First-principles data

- Zr2V3W4Mo in Cmm2, no. 35: DFT (r2SCAN) formation energy from the elements 0.06 eV/atom
- NaKGeF6 in F-43m: DFT (PBEsol) formation energy from the elements -2.74 eV/atom
- Zr3InN4 in Pm-3m, no. 221: DFT (r2SCAN) formation energy from the elements -1.32 eV/atom
- Cd2BiCl in P-6m2, no. 187: DFT (PBE) formation energy from the elements -0.30 eV/atom